{"compound": "Ga4PAs2Sb", "space_group": "No. 160", "method": "GFN1-xTB (tight binding)", "Hill shear modulus [GPa]": 25.84, "E_Hill [GPa]": 67.61, "elastic stiffness c11 [GPa]": 95.24, "elastic stiffness c12 [GPa]": 44.72, "elastic stiffness c13 [GPa]": 33.73, "elastic stiffness c33 [GPa]": 114.5}